Simulation summary

rev-vdW-DF2 predicts that the reaction SiClI* → SiCl* + I* on Si-terminated hexagonal MoSi2(10-11) (remark: the saddle has no imaginary mode on a rigid slab; the barrier may be too low, as DFT didn't follow the whole path) has a Si-I distance in the transition state (breaking bond) of 3.98 Å, a net Bader charge on the adsorbate in the transition state of -0.39 e and a zero-point correction to the forward barrier of -0.01 eV.
rev-vdW-DF2 gives the reaction SiCl3I* → SiCl3* + I* on Si-terminated C54-TiSi2(111) a Si-I distance in the transition state (breaking bond) of 2.69 Å, a magnitude of the transition state's imaginary frequency (rigid slab) of 70 cm-1, a net Bader charge on the adsorbate in the transition state of -0.28 e and a zero-point correction to the forward barrier of -0.02 eV.